Relaxed structures from a DFT study of an SnS-type monolayer of SnS

They can include metastable forms, forms that only their symmetry keeps from distorting, and reference structures, such as a clean host or a free molecule. Many lattices were held, and may come from another functional.

A free-standing sheet (2 S and 2 Sn atoms), relaxed in r2SCAN+rVV10:
4
Lattice="4.3359 0 0 0 3.9647 0 0 0 17" pbc="T T F"
S 1.062 0 6.914
Sn 2.566 1.982 7.638
Sn 4.332 0 9.362
S 1.5 1.982 10.086

A free-standing sheet (2 S and 2 Sn atoms), relaxed in r2SCAN:
4
Lattice="4.4848 0 0 0 3.9464 0 0 0 17" pbc="T T F"
S 1.121 0 6.925
Sn 2.631 1.973 7.669
Sn 0.019 0 9.331
S 1.529 1.973 10.075

A free-standing sheet (2 S and 2 Sn atoms), relaxed in PBEsol:
4
Lattice="4.0879 0 0 0 4.0447 0 0 0 17" pbc="T T F"
S 0.935 0 6.918
Sn 2.452 2.022 7.567
Sn 4.052 0 9.433
S 1.481 2.022 10.082

A free-standing sheet (2 S and 2 Sn atoms), relaxed in LDA:
4
Lattice="4.0279 0 0 0 4.0012 0 0 0 17" pbc="T T F"
S 0.904 0 6.931
Sn 2.432 2.001 7.551
Sn 3.976 0 9.449
S 1.476 2.001 10.069
